DFT results

compound & system & method & remark & C_Q(¹⁷O) [MHz] & asymmetry η_Q of the quadrupole coupling tensor \\
\hline
a-InGaZnO (In:Ga:Zn = 2:2:1) & O atom (bonded to 3 In; 3.09 Å from the defect) at interstitial H (charge -1; as a hydroxyl; nearest metals Zn at 2.5 Å, In at 2.6 Å, In at 2.6 Å, Zn at 2.9 Å and Ga at 3.0 Å) & DFT (r2SCAN) & such values missed their lab check; a learned potential made the glass; metals trap two of the electrons, and in HSE06 such forms are almost never as stable as charge +1; includes a lasting rearrangement of the glass & 4.95 & 0.69 \\